EuHg2In (Fm-3m) was studied in r2SCAN meta-GGA, where its interband imaginary permittivity ε″ at 3 eV equals 10 and its interband imaginary permittivity ε″ at 5 eV equals 3.3.